HSE06 run on cubic intermetallic Sc3Al (Pm-3m, No. 221), fixed Sc3Sn cell finished: density of states within about 0.2 eV of the Fermi energy = 1.132 states/eV per atom, mean Fermi speed = 3.323 10⁵ m/s, arithmetic mean of the Voigt and Reuss shear moduli = 38.02 GPa, Young's modulus (Voigt–Reuss–Hill average) = 92.93 GPa, C11 = 92.86 GPa, C12 = 37.13 GPa
rVV10 run on triclinic C10H10I2CdN6O2 (P-1, No. 2) (remark: without LO-TO splitting) finished: highest optical phonon frequency at Γ = 3426 1/cm
SCAN run on cubic TiAl3 finished: formation enthalpy = -0.4 eV/atom; vs expt.: TiAl3 (DO22, I4/mmm): formation enthalpy -146.4 kJ/mol (298 K)
HSE06 run on tetragonal intermetallic Ni5Sn2 (P4/mmm, No. 123) finished: density of states within about 0.2 eV of the Fermi energy = 0.235 states/eV per atom, arithmetic mean of the Voigt and Reuss shear moduli = 55.72 GPa, Young's modulus (Voigt–Reuss–Hill average) = 149.3 GPa, C11 = 191.4 GPa, C12 = 126.9 GPa, C13 = 139.9 GPa
HSE06 run on tetragonal intermetallic CuCo2Al3 (I4/mmm, No. 139) finished: density of states within about 0.4 eV of the Fermi energy = 0.307 states/eV per atom
HSE06 run on hexagonal TiS (titanium sulfide) (P-6m2, No. 187) finished: density of states within about 0.2 eV of the Fermi energy = 0.092 states/eV per atom
rev-vdW-DF2 run on rhombohedral Na2RuBr6 (sodium ruthenium bromide) (R-3, No. 148) finished: magnetization M = 0.2 μ_B/atom
PBEsol run on triclinic Y3CuSe6 (yttrium copper selenide) (P-1, No. 2), uniaxial strain ∥ [001]: +3% finished: calculated Eg = 0.0 eV